DFT results

When mullite-type YbMn₂O₅ is calculated with r2SCAN+U, the log moment slope with log volume is 0.23 and the hydrostatic bulk modulus is 168 GPa.
We ran r²SCAN on CaMgGe (Pnma) and found that its volume is 23.1 Å³/atom.
When TlNiAsBr₆ (No. 149) is calculated with r2SCAN+U+rVV10, the volume is 31.1 Å³/atom.
We ran r²SCAN on Ra₂CeAmO₆ (No. 225) and found that its net moment is 0.00 μB/atom.